First-principles data

compound  symmetry  lab value  functional  enthalpy of formation [eV atom⁻¹]
MgTaN2  P63/mmc  -  DFT-r2SCAN  -1.14
Ni4Zn3Ga  I4/mmm  -  DFT-PBEsol  -0.32
La₅Al₃Ti₃O₁₈  P1̄  -  DFT-HSE06  -3.40
RbMo2O6  Cmmm  -  DFT-r2SCAN  -2.17
CsNb₅O₁₃  C2/m  -  DFT-r2SCAN  -2.82
Na3Sr2GaAs2Te2  Ibam  -  r2SCAN+rVV10  -1.12
Tl₄Ru₄O₁₃  F4̄3m  -  DFT-r2SCAN  -1.05
Mn₃Sc₂O₆  C2/m  -  DFT-HSE06  -2.66
SrAs₂O₆  P3̄1m  -  DFT-r2SCAN  -1.93
Zn₄Be₂As₃N₉  Cmc2₁  -  DFT-HSE06  -0.18
V₂OsB₂  Pmmn  -  DFT-r2SCAN  -0.67
K₄Nb₂₀WO₅₅  P4/m  -  DFT-r2SCAN  -2.78
orthorhombic strontium tin oxide  Pnma  -  DFT-HSE06  -2.27
TiV2O7  Pa-3  -  r2SCAN+U  -2.61
Mn2Sb  F-43m  Mn2Sb (P4/nmm): formation enthalpy -7.8 kcal/mol (298 K)  DFT-r2SCAN  -0.14
CsLi₄AlAs₂S  Ibam  -  r2SCAN+rVV10  -1.02
Ra2Hf6N9  P21/c  -  DFT-r2SCAN  -1.70
Al₄SiCN₄  R3m  -  HSEsol  -1.32
CuZn₂AlS₄  Pmn2₁  -  DFT-HSE06  -0.98
LiCaZnSiC₆  P3̄m1  -  DFT-r2SCAN  -0.19
PbBiAlTiO₆  P4/m  -  DFT-PBEsol  -2.21
Ta₁₂Nb₃In₃N₇  P3̄1m  -  DFT-r2SCAN  -0.83
copper(I) orthovanadate  I4̄2m  -  r2SCAN+U  -1.34
Al₆GeTcSi₁₆O₄₂(O₂)₃  P1  -  r2SCAN+rVV10  -2.81